Calculated properties

[r²SCAN on HSE06 geometries] c-In₂O₃, vacant O site, charge +1, spin 1/2, about C1 symmetry, nucleus: In with 6 O at 2.17 to 2.28 Å, 3.36 Å from the atom with the most spin (remark: probably depends on the cell's size; the isotropic part lacks core polarization): ¹¹⁵In isotropic hyperfine constant = 177 MHz, anisotropic ¹¹⁵In hyperfine interaction constant b (A∥ = a + 2b) = 0.51 MHz
[r²SCAN on HSE06 geometries] indium gallium zinc oxide InGaZnO₄ in P2/m, O-site P, Ga and Zn ordered in rows, charge 0, spin 1/2, on the O site with 2 Ga and 2 Zn at a mean 2.03 Å, about Cs symmetry, nucleus: In with 6 O at 2.13 to 2.24 Å, 3.44 Å from the atom with the most spin (remark: this charge is never the stable one; the isotropic part lacks core polarization): ¹¹⁵In isotropic hyperfine constant = -33.3 MHz, anisotropic ¹¹⁵In hyperfine interaction constant b (A∥ = a + 2b) = -0.16 MHz